According to PBE0-D3(BJ), the gas-phase reaction Cu(hfac)2(thf) → Cu(hfac)2 + THF (hfac: hexafluoroacetylacetonato, thf: tetrahydrofuran) (remark: this method missed its lab check) has a bond dissociation enthalpy at 298 K of 56.3 kJ/mol and a reaction entropy at 298 K and 1 bar of 167 J/(mol K).
At the r2SCAN-D4//PBE0-D3(BJ) level, the gas-phase reaction GaCl2(O2CH) → GaCl2 + O2CH (remark: not checked against measurements) shows a bond dissociation enthalpy at 298 K of 399.9 kJ/mol.